compound	symmetry	functional	density of states at the Fermi level [per eV per atom]
Ba3InTc2O9	P63/mmc	r²SCAN	0.41
monoclinic Sr$_8$RhPt$_2$	#12	r²SCAN	0.45
monoclinic Pd$_8$Bi$_2$Te	#12	r²SCAN	0.37
cubic TaNbCrMn	#216	r²SCAN	0.52
cubic Ni$_{21}$InB$_{20}$	#221	r²SCAN	0.40
hexagonal CrPt$_5$	#189	r²SCAN	1.19
cubic Nd$_4$MgRu	#216	r²SCAN	0.89
famatinite (Cu$_3$SbS$_4$)	-	r²SCAN	0.13
cubic UNi$_4$Al	#216	r²SCAN	0.53
HfTiInC	P63mc	r²SCAN	0.26
Pt4AgB	C2/c	r²SCAN	0.36
monoclinic SrPtF$_5$	#15	r²SCAN	0.12
hexagonal LaPd$_6$Ge$_4$	#187	r²SCAN	0.49
Ta2S8I	I422	r²SCAN+rVV10	0.070
tetragonal Mn$_3$Ni$_{12}$Zn	#123	r²SCAN	0.48
tetragonal BaYPt	#129	r²SCAN	1.15
tetragonal CrFeRh$_2$	#119	r²SCAN	0.87
tetragonal LaNiRhSi$_2$	#129	r²SCAN	0.35
orthorhombic Y$_9$C$_4$OI$_8$	#59	r²SCAN+rVV10	0.23
monoclinic Mo$_2$Pt	#12	r²SCAN	0.61
trigonal HfVGaN	#164	r²SCAN	0.33
monoclinic Ho$_7$Au$_2$Te$_2$	#12	r²SCAN	0.57
triclinic Y$_4$Pt$_9$Al$_{24}$	#2	r²SCAN	0.19
tetragonal Sr$_5$Au$_4$Sn	#123	r²SCAN	0.60